Compound  Space group  System  Theory  Remark  Result
Sn4Ge7C  P3m1  -  GGA-PBEsol  -  density of states within about 0.4 eV of the Fermi energy 0.236 states/eV per atom
PtPbS3Se  C2/m, No. 12  -  GGA-PBEsol  -  VRH shear modulus G 21.06 GPa; isotropic Young's modulus in the Voigt–Reuss–Hill (VRH) scheme 52.60 GPa; Poisson's ratio from the Hill-averaged bulk and shear moduli 0.249; polycrystalline longitudinal sound velocity 3.090 km/s; shear sound speed (polycrystalline) 1.787 km/s; θ_D^el 204.1 K
ordered Hg0.25Mg0.75Se0.75Te0.25  P3m1, No. 156  biaxially strained by +1.2% in the (11-20) plane  HSE  -  softest optical mode frequency at q = 0 (negative if unstable) 26.58 1/cm
rock-salt InN  Fm-3m, No. 225  [110], [001] shear strain component = +2.25%  GGA-PBEsol  -  softest optical mode frequency at q = 0 (negative if unstable) 272.9 1/cm
ordered Mg0.25Cd0.25Zn0.5Te  P-4m2, No. 115  -  GGA-PBEsol  -  θ_D^el 192.1 K
ZnCdI4  P2221  on the lattice of ZnCdAt4  OFR2  -  calculated bandgap 2.80 eV
AuSeCl  P-1, No. 2  -  rVV10  -  VRH shear modulus G 8.42 GPa; isotropic Young's modulus in the Voigt–Reuss–Hill (VRH) scheme 22.52 GPa; Poisson's ratio from the Hill-averaged bulk and shear moduli 0.337
Cd3Hg5S6Se2  P3m1  -  r²SCAN  without LO-TO splitting  highest Γ-point phonon frequency 286 1/cm